Simulation summary

Compound & Space group & Case & Theory & Result \\
\hline
Cd6SSe5 & Cm & neutral vacancy on the cadmium sublattice (site 4 of 6), 24-atom simulation cell, with respect to the elemental phases & MACE-MPA-0 (machine-learned potential) & formation energy 2.48 eV \\
ordered Sn0.25Si0.25Ge0.5 & Fmm2 & (010) face, 4.9 Å slab, dangling bonds saturated with H & DFT-PBEsol & nucleus-to-nucleus film thickness excluding hydrogen atoms 3.542 Å; smallest separation between two non-hydrogen atoms 2.418 Å \\